Computed values

At the PET-OMAD-S (machine-learned potential) level, CaBe2PAs (space group I4mm) shows a cell volume per atom of 16.1 Å3/atom.
According to DFT (PBEsol), Al$_5$P$_2$AsN$_2$ (space group I$\bar{4}$m2) (pressurized to 3 GPa) has a cell volume per atom of 15.6 Å3/atom.
At the HSE06 hybrid DFT level, RbScGeCl6 (space group P312) (-1.5% biaxial strain in the (10-10) plane) shows a cell volume per atom of 31.7 Å3/atom.
At the r2SCAN+SOC level, AuLaSe$_2$ (space group Pnnm) shows a cell volume per atom of 28.7 Å3/atom.
According to PET-OMat-S (machine-learned potential), Ti$_2$N$_2$Se (space group P$\bar{3}$m1) has a cell volume per atom of 13.1 Å3/atom.
At the PET-OMat-S (machine-learned potential) level, Sn$_2$Al$_2$Se$_3$S (space group Fmm2) ([010] axis strained uniaxially by -3%) shows a cell volume per atom of 26.1 Å3/atom.
At the HSEsol+SOC level, BaLaPd2P2 (space group P-3m1) (at 3 GPa) shows a cell volume per atom of 21.3 Å3/atom.
At the BEEF-vdW level, La2NbAsO8 (space group I-4m2) (-1% biaxial strain in the (100) plane) shows a cell volume per atom of 16.0 Å3/atom.
According to PET-OMat-S (machine-learned potential), Rh$_3$CuLi$_2$S$_6$ (space group R$\bar{3}$) has a cell volume per atom of 15.6 Å3/atom.
At the PET-MAD-S 1.6 (machine-learned potential) level, Ba4Cu2Sb3P (space group Cm) shows a cell volume per atom of 32.9 Å3/atom.
According to r2SCAN-L, AlIn$_2$Zr (space group I$\bar{4}$m2) has a cell volume per atom of 20.9 Å3/atom.
At the HSE06 hybrid DFT level, AlB2-type ErSi$_2$ (remark: not the ground state; doubtful) shows a cell volume per atom of 18.6 Å3/atom.